With G0W0 with spin-orbit coupling, we obtain for K16Hg5Te8 [P4/mmm] a computed bandgap energy of 1.91 eV.
Calculations on triclinic C4 Li1 Na3 O8 [P1] with DFT-HSE06 yield a computed bandgap energy of 5.10 eV.
With DFT-r2SCAN, we obtain for CrO2 [Pa-3] a computed bandgap energy of 0.00 eV.
Calculations on tetragonal Be1 Cu2 Si1 Te4 [I-4] with DD-r²SCANH with spin-orbit coupling yield a computed bandgap energy of 1.15 eV.
With DFT-HSE06, we obtain for monoclinic O9 Rb1 Ta1 Y4 [P21/m] a computed bandgap energy of 5.19 eV.
With DFT-HSE06, we obtain for orthorhombic Ag2 Al4 Bi1 Cu1 O12 [Immm] a computed bandgap energy of 2.20 eV.
Calculations on orthorhombic Ga36 La37 [Immm] with r²SCAN+rVV10 yield a computed bandgap energy of 0.00 eV.
Calculations on monoclinic K1 La2 Na1 O8 V2 [P21/m] with DFT-HSE06 yield a computed bandgap energy of 2.48 eV.
Calculations on orthorhombic Th2CmO6 [Immm] with DFT-HSE06 yield a computed bandgap energy of 1.53 eV.
When TlInS2 (C2/c) is measured, the band gap is 2.2 eV (indirect). Calculations on TlSe-type TlInS2 [I4/mcm] with DFT-HSE06 yield a computed bandgap energy of 1.40 eV.
Calculations on monoclinic Ag1 F16 Ga15 O16 [P2] with DFT-HSE06 yield a computed bandgap energy of 2.19 eV.
With DFT-HSE06, we obtain for rhombohedral Be3 N3 Sc1 [R-3] a computed bandgap energy of 3.19 eV.
With DFT-HSE06, we obtain for trigonal B5 C7 N4 Rb1 [P3m1] a computed bandgap energy of 0.60 eV.
Calculations on Cs2Ca2BiSb [P21/m] with DFT-HSE06 yield a computed bandgap energy of 2.04 eV.
Calculations on tetragonal Ba1 O6 Pb1 Ti2 [I4mm] with HSEsol yield a computed bandgap energy of 3.13 eV.
Calculations on Sr9As16Te9 [Pmn21] with DFT-HSE06 yield a computed bandgap energy of 0.83 eV.